{"compound": "CrNi₅ (10-10)", "space_group": "P-62m", "system": "7.4 Å thick", "method": "HSE06", "remark": "doubtful", "workfunction [eV]": 4.07}
{"compound": "HfTaN2", "space_group": "P-3m1", "method": "r²SCAN+SOC", "ΔHf [eV atom⁻¹]": -1.22}
{"compound": "W₂TiMoSe₈", "space_group": "Cm", "system": "Zr(W) (site 2 of 2), substitution level 1/4", "method": "rVV10", "substitution energy E_sub [eV]": -1.23}
{"compound": "ordered AlP₀.₂₅As₀.₇₅ (11-20)", "space_group": "P3m1", "system": "6.0 Å thick", "method": "HISS", "computed lowest direct band-gap energy E_dir [eV]": 2.097}
{"compound": "MnC₆N₆H₈O₂", "space_group": "C2/m", "system": "neutral Vac(H) (site 3 of 3), simulation box of 46 atoms", "method": "r2SCAN", "net μ_spin per cell [μ_B]": 11, "largest atomic spin magnetic moment [μ_B]": 4.385}
{"compound": "AuAlS₂", "space_group": "P4₂/m", "method": "HSE06", "computed largest energy gap near the Fermi level [eV]": 4.213, "computed HOMO-LUMO gap [eV]": 4.213}
{"compound": "PdNi4Cu4", "space_group": "I4/mmm", "system": "(001) surface, 7.1 Å film", "method": "HSEsol", "total magnetic moment per atom [μB per atom]": 0.39}
{"compound": "Hf₃SnO₈", "space_group": "P2", "system": "Zr(Hf) (site 1 of 3), substitution level 1/6", "method": "PBEsol", "substitution energy E_sub [eV]": 0.17}
{"compound": "ordered BeZnS₀.₅Te₁.₅", "space_group": "P-4m2", "system": "Au(Be), substitution level 1/8", "method": "rSCAN", "remark": "doubtful: it includes the strain energy of another functional's geometry", "substitution energy E_sub [eV]": 1.56}
{"compound": "Hf₂Ti₂CN₃", "space_group": "P4/mmm", "system": "B(C), substitution level 1/4", "method": "MACE-MPA-0 (machine-learned potential)", "substitution energy E_sub [eV]": 0.66}
{"compound": "IrAsTe (001)", "space_group": "P2₁3", "system": "15.4 Å thick", "method": "HISS", "computed lowest direct band-gap energy E_dir [eV]": 1.229}
{"compound": "CaRhSn2", "space_group": "Cmcm", "system": "(001) surface, 7.5 Å film", "method": "PBEsol", "remark": "doubtful", "density of states within about 0.2 eV of the Fermi energy [states/eV per atom]": 0.508}
{"compound": "ScZr₂Al", "space_group": "P4/mmm", "system": "neutral Nᵢ, simulation box of 32 atoms", "method": "HSE06", "density of states within about 0.4 eV of the Fermi energy [states/eV per atom]": 0.761}
{"compound": "Ba₅Zn₄Ga", "space_group": "P4/mmm", "method": "r²SCAN+SOC", "remark": "doubtful: it includes the strain energy of another functional's geometry", "ΔHf [eV atom⁻¹]": -0.20}
{"compound": "Y₂BiO₂", "space_group": "I4/mmm", "system": "Hf(Y), 10% Hf doping", "method": "r²SCAN+SOC", "density of states within about 0.4 eV of the Fermi energy [states/eV per atom]": 0.123}
{"compound": "MnSnIn₄S₈", "space_group": "R3m", "system": "neutral Sn(S) (next to 3 In and 1 Sn), supercell size: 28 atoms, reference: pure elements", "method": "SevenNet-l3i5 (machine-learned potential)", "remark": "not the ground state", "E_form [eV]": 1.66}
{"compound": "CsInBr2", "space_group": "C2/c", "system": "(001) surface, 13.3 Å film", "method": "PBEsol", "electron affinity [eV]": 2.03}
{"compound": "In8Ga4Sb9P3", "space_group": "Fmm2", "method": "HISS+SOC", "remark": "doubtful: it includes the strain energy of another functional's geometry", "E_mix (ref. In₂GaP₃ and In₂GaSb₃, both P-4m2) [meV atom⁻¹]": 28.05}
{"compound": "NaInSe2", "space_group": "R-3m", "method": "HSE06", "computed band-gap energy [eV]": 1.87}
{"compound": "Mn₅ZnGa₂", "space_group": "I4/mmm", "method": "HSE12", "density of states within about 0.2 eV of the Fermi energy [states/eV per atom]": 0.398, "degree of spin polarisation around EF [%]": -38.60, "largest atomic spin magnetic moment [μ_B]": 3.867}
{"compound": "SnZnSeTe", "space_group": "P63mc", "system": "sheet, 1 layer", "method": "rVV10", "remark": "doubtful", "electron affinity [eV]": 4.87}
{"compound": "ordered K₀.₅Na₀.₅SrBr₃", "space_group": "R3", "system": "neutral Vac(Br) (site 1 of 2), simulation box of 30 atoms", "method": "r²SCAN+rVV10", "net μ_spin per cell [μ_B]": 1, "largest atomic spin magnetic moment [μ_B]": 0.057}
{"compound": "Ni3P", "space_group": "Cmcm", "method": "PBEsol", "density of states within about 0.2 eV of the Fermi energy [states/eV per atom]": 0.431}
{"compound": "MgTi", "space_group": "P4/nmm", "system": "Mn substituting for Mg, 1 in 18", "method": "PBEsol", "density of states within about 0.4 eV of the Fermi energy [states/eV per atom]": 0.723, "degree of spin polarisation around EF [%]": -8.21, "largest atomic spin magnetic moment [μ_B]": 3.595}